Computed values

We ran MACE-MPA-0 (machine-learned potential) on Ca4HgO5 (I4/m) (on the lattice of Cd4HgO5) and found that its lowest optical phonon at the zone centre (negative if imaginary) is 99.47 cm⁻¹.

When tetragonal ZrTa2Al4 (I4/mmm, No. 139) is calculated with DFT (r2SCAN) (remark: doubtful), the resistivity from phonons at 300 K (in the basal plane) is 39.32 μΩ cm, the electron-phonon coupling constant λ is 0.168 and the electrons' mean free path at 300 K is 14.20 nm.

We ran PET-OMat-S (machine-learned potential) on hexagonal RbZnP (P-6m2, No. 187) (remark: without LO-TO splitting) and found that its top optical phonon is 298 cm⁻¹.

When ZnTa2O6 (Imm2) is calculated with DFT (LDA), the calculated smallest direct gap is 3.023 eV. Experiment gives ZnTa2O6 (Pbcn) a band gap of 4.36 eV.

We ran r2SCAN-L on tetragonal SrNiZnAl2 (I4mm, No. 107) and found that its density of states within about 0.2 eV of the Fermi level is 0.607 states/eV per atom.

We ran HSE06+D3 on monoclinic NS (nitrogen monosulfide) (P21/c, No. 14) (at 6 GPa) and found that its volume is 13.8 Å³ per atom.

When orthorhombic Y2RhSi (Amm2, No. 38) is calculated with MACE-MPA-0 (machine-learned potential), the volume is 22.2 Å³ per atom.

When Be2SSe (P-4m2) (at 1.5 GPa) is calculated with SOGGA, the volume is 15.1 Å³ per atom.

We ran DFT (r2SCAN) on rhombohedral NaMgAs (R-3m, No. 166) and found that its energy of formation is -0.78 eV per atom.

When beta-tungsten silicide is calculated with GW (G0W0@HSE06), the calculated band gap is 0.21 eV. Measurements on WSi2 (hexagonal, P6222) find a band gap of 0.4 eV (film, from temperature dependence of resistivity, resistivity versus temperature).

When orthorhombic ordered Hf0.2Zr0.8 (Immm, No. 71) is calculated with MACE-MPA-0 (machine-learned potential), the shear modulus (Hill average) is 45.38 GPa, the Young's modulus (Hill average) is 119.3 GPa, the Poisson's ratio (Hill average) is 0.314, the longitudinal speed of sound in a polycrystal is 4.606 km/s, the transverse speed of sound in a polycrystal is 2.398 km/s and the elastic Debye temperature is 281.4 K.

We ran DFT (r2SCAN) on rhombohedral ordered In0.5Ga0.5N (R3m, No. 160) (+2% biaxial strain in the (0001) plane) and found that its volume is 13.9 Å³ per atom.

We ran DFT (PBEsol) on cubic Cs2SrCaBr6 (Fm-3m, No. 225) and found that its shear modulus (Hill average) is 9.26 GPa, its Young's modulus (Hill average) is 24.16 GPa, its elastic constant C11 is 48.16 GPa, its elastic constant C12 is 6.72 GPa and its elastic constant C44 is 5.03 GPa.

When trigonal Cs6Te2SeS (P3, No. 143) is calculated with hybrid DFT (HSE06), the density is 4.014 g/cm³, the mean distance to the nearest neighbour is 3.374 Å, the lattice constant a is 9.629 Å, the lattice constant c is 5.995 Å and the mean distance from the Cs site to its first shell of neighbours is 4.138 Å.

When rhombohedral SbInS3 (R3c, No. 161) is calculated with MACE-MPA-0 (machine-learned potential), the energy of formation is -0.34 eV per atom.

When BaPb2SnTe4 (P2/m) is calculated with SevenNet-l3i5 (machine-learned potential) (remark: without LO-TO splitting), the top optical phonon is 105 cm⁻¹.

We ran mBEEF on hexagonal NaIr3B (P6/mmm, No. 191) and found that its density of states within about 0.2 eV of the Fermi level is 0.812 states/eV per atom.

When monoclinic InGaSe2I2 (Cm, No. 8) (-0.75% biaxial strain in the (010) plane) is calculated with r2SCAN+D3(BJ), the volume is 33.1 Å³ per atom.

When rhombohedral NaSrCaInBr6 (R3, No. 146) (on the lattice of NaCaCdInBr6) is calculated with DFT (LDA), the calculated band gap is 2.94 eV.

We ran rSCAN on orthorhombic ZrSnO4 (Cmmm, No. 65) (at 8 GPa) and found that its volume is 12.1 Å³ per atom.

We ran DFT (r2SCAN) on orthorhombic BiGaO3 (Pmc21, No. 26) and found that its mean electron mass is 0.43 electron masses.

We ran DFT (r2SCAN) on cubic RbLiSO4 (lithium rubidium sulphate) (F-43m, No. 216) and found that its mean electron mass is 0.61 electron masses.

We ran r2SCAN+D3(BJ) on monoclinic In3GaTeS3 (Pm, No. 6) and found that its energy of formation is -0.63 eV per atom.

We ran hybrid DFT (HSE06) on tetragonal InGa2Al2As5 (I-4m2, No. 119) (+3% uniaxial strain along [110]) (remark: without LO-TO splitting) and found that its top optical phonon is 378 cm⁻¹.

We ran rSCAN on monoclinic CsLiCuAgBr4 (C2, No. 5) and found that its calculated band gap is 2.59 eV.

We ran r2SCAN+D3(BJ)-ATM on trigonal In6N3PAs2 (P31m, No. 157) (at 6 GPa) and found that its density of states within about 0.4 eV of the Fermi level is 0.120 states/eV per atom.

When cubic Sc2C (discandium carbide) (Fd-3m, No. 227) is calculated with rMS-RPBEl, the calculated band gap is 0.00 eV.

We ran HSEsol on cubic VZn3 (Pm-3m, No. 221) and found that its calculated band gap is 0.00 eV.

When hexagonal LaTaSi3 (P63/mmc, No. 194) is calculated with PET-OMAD-S (machine-learned potential), the volume is 18.8 Å³ per atom.

We ran DFT (r2SCAN) on rhombohedral Na3VH6 (R-3, No. 148) (remark: doubtful: the run may have ended in a false, metastable or unconverged electronic or spin state) and found that its density of states within about 0.2 eV of the Fermi level is 0.532 states/eV per atom and its spin polarisation near the Fermi level is 100 %.

We ran WC on tetragonal MgHg2BeTe4 (P-4m2, No. 115) and found that its volume is 30.8 Å³ per atom.

When hexagonal ZrNbRuC (P-6m2, No. 187) is calculated with DFT (LDA), the density of states within about 0.2 eV of the Fermi level is 0.591 states/eV per atom.